DFT results

B3LYP-D4/C-PCM gives the second transition state in the aqueous cleavage of the Si-N bond of SiF3-NHSiH3 (a cluster model of silicon nitride) by water (helped by acetic acid) (3 further explicit waters, etchant at 1 mol/L, associative path; at this point: H transfer) a d(Si–N) for the bond to the leaving group of 1.711 Å and an abs(ν$_{imag}$) of 372 cm-1. B3LYP-D4/C-PCM predicts that the third transition state in the aqueous cleavage of the Si-N bond of Si(NH2)2(OH)-NHSiH3 (a cluster model of silicon nitride) by acid hydrolysis with H3O⁺ (3 further explicit waters, etchant at 1 mol/L, associative path; at this point: Si-O forms) has a d(Si–N) for the bond to the leaving group of 1.744 Å, an abs(ν$_{imag}$) of 97 cm-1, a length of the forming Si–O bond of 2.413 Å and an angle between the forming bond and the leaving-group bond of 170 °.